Computed values

Q: What does LAK on r2SCAN geometries give for a Ga atom (bonded to 5 O at 1.83 to 2.06 Å) in low-density amorphous InGaZnO4 (5.53 g/cm³) (defect-free, quenched sample 6) (remark: such values missed their lab check; a learned potential made the glass)?
A: The ⁷¹Ga QCC (C_Q) is -16.6 MHz.

Task: estimate the scalar-relativistic r2SCAN result for a single gas-phase pair of neutral Zn and Mo atoms (lowest electronic state found, relative to the separate atoms) (remark: not checked against measurements).
Answer: interaction energy at a separation of 1.3 Å 36.87 eV, interaction energy at a separation of 1.4 Å 24.66 eV, interaction energy at a separation of 1.5 Å 16.66 eV, interaction energy at a separation of 1.6 Å 11.22 eV, interaction energy at a separation of 1.8 Å 5.115 eV and interaction energy at a separation of 2 Å 1.961 eV

Q: What does rev-vdW-DF2 give for the transition state of carbon in-diffusion at the silicon-terminated IrSi(011) surface (axes b < a < c, 1.3 C atoms/nm², between its most stable site on the surface and that up to 2.15 Å deep)?
A: The Δr_max (host atoms) is 0.96 angstrom and the strain energy in the host matrix is 1.98 eV.

Task: estimate the PBEsol result for interstitial boron atom at the 1/2⟨111⟩ edge dislocation in Mo in Im-3m, cubic (Burgers vector 1/2⟨111⟩, line along ⟨112⟩, glide plane (110), one defect per 7.7 Å of line).
Answer: shortest interatomic distance to B at the core 2.17 angstrom, Löwdin charge on B at the dislocation core -0.87 e, distance of the lowest-energy site from the dislocation core centre 1.3 angstrom and ΔV/V (Voronoi) of its most favorable site in the clean core 5.2 %

Task: estimate the CCSD(T)//ωB97X-D3(BJ) result for the gas-phase fragmentation of As(OH) into atomic arsenic and OH (remark: not checked against measurements).
Answer: BDE(0 K) 3.12 eV

Q: What does rev-vdW-DF2//r2SCAN+rVV10 give for the reaction Ru(dmbd)(CO)3 → Ru(dmbd)(CO)3* (between the inhibitors; Ru(dmbd)(CO)3 = tricarbonyl(2,3-dimethylbutadiene)ruthenium) at a full inhibitor layer of butanal (bound by butanal → C4H7O* + ½ H2; 3.8 per nm²), less one molecule per cell, on bare Ru(0001) (1.57 nm² cell) (remark: not checked against measurements; the inhibitors move aside, over an unknown barrier; the top may be a constrained point on the way into the layer)?
A: The transition-state energy referenced to the reactants at infinite separation is 0.59 eV and the surface reaction barrier starting from the adsorbed state is 1.29 eV.

Task: estimate the optB88-vdW//r2SCAN+rVV10 result for the reaction Hf(NEtMe)4 → Hf(NEtMe)3* + NEtMe* (Hf(NEtMe)4 = tetrakis(ethylmethylamido)hafnium) at a full inhibitor layer of pyridine (bound by pyridine → C5H4N* + ½ H2; 4.7 per nm²) on bare Cu(111) (1.48 nm² cell) (remark: not checked against measurements; a surface atom is drawn up, over an unknown barrier; from a constrained structure, not a true saddle).
Answer: transition-state energy referenced to the reactants at infinite separation 2.43 eV, surface reaction barrier starting from the adsorbed state 3.37 eV and change in transition-state energy due to the inhibitor (inhibited − uninhibited, most favorable site on each) 3.53 eV

Q: What does rev-vdW-DF2//r2SCAN+rVV10 give for the etch step (*Si)3SiH + HBr(g) → (*Si)3SiBr + H2(g) (HBr replacing H) on Si(111) whose top-layer Si atoms each carry one H (1.15 nm² cell) (remark: r2SCAN+rVV10 missed its lab check on barriers)?
A: The E(TS) − E(adsorbed state) is 1.14 eV, the energy of the TS referenced to the separated reactants is 0.99 eV, the barrier for the reverse step, starting from the adsorbed products is 2.00 eV and the maximum energy climb along the path through desorption, from any state to a later one is 1.14 eV.

Q: What does r2SCAN+rVV10 give for the ligand transfer F* + SiCl(CH3)3 → Cl* + SiF(CH3)3, which hands Cl to a top Si atom (originally bonded to 3 O and 1 F) on α-cristobalite SiO2(101) with 4.9 F per nm² (1.63 nm² cell)?
A: The r(Cl-Si) at the TS, bond formed is 2.39 angstrom, the r(Si-F) at the TS, bond formed is 2.02 angstrom, the silicon-chlorine distance in the transition-state geometry, for the bond that breaks is 2.60 angstrom, the fluorine-silicon distance in the transition-state geometry, for the bond that breaks is 1.69 angstrom and the lower bound on the imaginary frequency of the transition state is 136 cm-1.

Q: What does CCSD(T)//ωB97X-D3(BJ) give for the gas-phase dissociative electron attachment e⁻ + Mo(OH)2 → Mo(OH)⁻ + OH (remark: not checked against measurements)?
A: The thermodynamic energy threshold E_thr at 0 K is 3.53 eV.

Q: What does PBEsol + Boltzmann transport give for Al-terminated C2/m CuAl(001) with 8.2 O atoms per nm², deposited at random and annealed (mean of 2 samples, cut with its top layer 0.22 Å above the next (Al) layer, termination variant 1, 146 Å² surface cell, cell with β = 125°) (remark: the same calculation in r2SCAN missed its lab check on pure metals; the bare face reconstructs in this cell)?
A: The diffusivity of surface scattering, 1 - p (0 if perfectly specular) is 0.818, the resistivity size-effect coefficient per surface, Δρ × t, thick-film limit, average over current directions is 18.97 μΩ cm nm, the dρ/d(1/t) per surface in the thick-film limit, J ∥ [010] is 15.17 μΩ cm nm and the dρ/d(1/t) per surface in the thick-film limit, J ∥ [100] is 22.77 μΩ cm nm.

Q: What does B2GP-PLYP-D3(BJ)//ωB97X-D3(BJ) give for the process e⁻ + Si(SiH3)F2 → SiF2⁻ + SiH3 (DEA, gas phase) (remark: not checked against measurements)?
A: The thermodynamic energy threshold E_thr at 0 K is 0.96 eV.

Q: What does transition-state theory on r2SCAN+rVV10 give for the etch step (*C)3SiH + CF3(g) → (*C)3Si• + CHF3(g) (CF3• taking H) on H/4H-SiC(0001) at a coverage of one H on every surface Si site (0.98 nm² cell) (remark: this method missed its lab check on barriers; on the hexagonally stacked one of this polytype's two terraces; semilocal DFT tends to lower or remove radicals' barriers)?
A: The log10 of the reaction rate per free site in s⁻¹ from the gas phase at 1 Torr and 25 °C is 3.5, the log10 of the reaction rate per free site in s⁻¹ from the gas phase at 1 Torr and 250 °C is 3.1, the log10 of the reaction rate per free site in s⁻¹ from the gas phase at 1 Torr and 600 °C is 3.1, the base-10 logarithm of the first-order rate constant in s⁻¹ for reaction of the adsorbed reactant at 25 °C is 11.4 and the base-10 logarithm of the first-order rate constant in s⁻¹ for reaction of the adsorbed reactant at 250 °C is 11.8.

Task: estimate the PBEsol result for L12 TaRh3 in Pm-3m (remark: not checked against measurements).
Answer: combined area of the spin-up and spin-down Fermi surfaces 31.6 Å⁻², Fermi velocity averaged over the Fermi surface 6.25 ×10⁵ m/s and Fermi-level DOS per atom 0.492 states/(eV atom)

Task: estimate the r2SCAN + one-dimensional multiphonon theory with HSE06 coupling result for carbon in an interstitial position in baddeleyite-type HfO2 (net spin 1 μB at charge -1 and 0 μB at charge -2, in a metastable form at charge -1) (remark: one charge is never the lowest (negative U); depends on where the coupling is taken; such values missed their lab check badly, and real capture can be far faster).
Answer: direct multiphonon electron capture cross-section at 300 K, charge state -1 1.6e-18 cm²

Q: What does r2SCAN molecular dynamics give for a primary Ge recoil in SiGe in F-43m, cubic (bonded to 4 Si, 144-atom cell at 0 K, kicked along [0.32 -0.48 1], 26° from pointing at a bonded neighbour, on a line that passes 1.1 Å from the Si atom 2.2 Å ahead) (remark: not checked against measurements)?
A: The stored energy of the relaxed damage for a recoil energy of 17.2 eV is 7.02 eV.